Task: estimate the PBEsol result for bismuth-site strontium (site 2 of 2) in rhombohedral BaBiO3 (1-in-8 replacement).
Answer: substitution energy -2.89 eV

Q: What does r2SCAN+rVV10 give for the Sc4Co2Cu (0001) surface (R-3m) (14.1 Å thick)?
A: The calculated band gap is 0.00 eV.